Simulation summary

* HfRhPdSn in F-43m: r2SCAN meta-GGA average Bader volume of Hf 13.1 Å³, average Bader volume of Rh 19.6 Å³, average Bader volume of Pd 18.2 Å³, average Bader volume of Sn 18.0 Å³
* Yb2YSbO6 in P21/c: r2SCAN meta-GGA average Bader volume of Yb 14.4 Å³, average Bader volume of Y 12.3 Å³, average Bader volume of Sb 9.4 Å³, average Bader volume of O 13.7 Å³
* Ba6RhAs2Cl3 in C2/m: r²SCAN+rVV10 average Bader volume of Ba 29.8 Å³, average Bader volume of Rh 38.4 Å³, average Bader volume of As 44.9 Å³, average Bader volume of Cl 36.4 Å³
* SbAs2 in C2/m: r²SCAN+rVV10 average Bader volume of Sb 31.8 Å³, average Bader volume of As 25.0 Å³
* ThP2N4 in C2: r2SCAN meta-GGA average Bader volume of Th 18.1 Å³, average Bader volume of P 6.4 Å³, average Bader volume of N 13.7 Å³
* MnZr5N6 in C2/m: r2SCAN meta-GGA average Bader volume of Mn 9.7 Å³, average Bader volume of Zr 11.3 Å³, average Bader volume of N 12.8 Å³
* C9H11Cd2NO13 in P-1: r²SCAN+rVV10 average Bader volume of N 12.3 Å³, average Bader volume of H 2.2 Å³, average Bader volume of Cd 14.1 Å³, average Bader volume of C 6.8 Å³, average Bader volume of O 16.1 Å³
* FeNi2Pt in P4/mmm: r2SCAN meta-GGA average Bader volume of Fe 9.9 Å³, average Bader volume of Ni 10.8 Å³, average Bader volume of Pt 17.5 Å³
* C10H16MnO9S in P2_1: r²SCAN+rVV10 average Bader volume of Mn 10.3 Å³, average Bader volume of H 4.0 Å³, average Bader volume of C 9.0 Å³, average Bader volume of O 15.9 Å³, average Bader volume of S 24.1 Å³
* K4Cu4OCl10 in C2/c: r²SCAN+U average Bader volume of K 21.7 Å³, average Bader volume of Cu 11.6 Å³, average Bader volume of O 10.7 Å³, average Bader volume of Cl 32.7 Å³
* ordered RuSb0.5As1.5 in Pm: r2SCAN meta-GGA average Bader volume of Ru 16.3 Å³, average Bader volume of Sb 20.6 Å³, average Bader volume of As 18.3 Å³
* Ti3Ta2Mo in P-1: r2SCAN meta-GGA average Bader volume of Ti 12.4 Å³, average Bader volume of Ta 21.3 Å³, average Bader volume of Mo 22.7 Å³